Mg4Ni [I4/m], compare: mixture; RPBE; RPBE equilibrium volume: 19.70 A^3/atom; energy of formation E_f at the RPBE level: -0.073 eV per atom